Simulation summary

When F on O's site next to a vacancy of Al in α-Al2O3 in R-3c (charge -2, atom: Al with 5 O at 1.84 to 1.93 Å and 1 F at 2.09 Å, 2.1 Å from the defect) is calculated with HSE06 ΔSCF on r2SCAN geometries (remark: such values missed their lab check, which had only other elements), the Al 2p core-level binding energy shift from the defect-free crystal is -0.72 eV.